Simulation summary

Y₄RuNi₃ [P4/mmm, tetragonal], (110) facet, film thickness 11.8 Å | r2SCAN+rVV10 (remark: doubtful: it includes the strain energy of another functional's geometry) | surface formation energy 1.57 J/m2
Hf₃TaSe₈ [P2/m, monoclinic] | rVV10 | volume 24.9 Å^3/atom
cubic cesium sodium bismuth chloride, I replacing Cl (ICl), 1 of 18 replaced | PBEsol | energy of substitution 0.89 eV
MgHgSe₂ [Cm, monoclinic], (010) facet, film thickness 4.3 Å | PBEsol | calculated min. direct gap 1.906 eV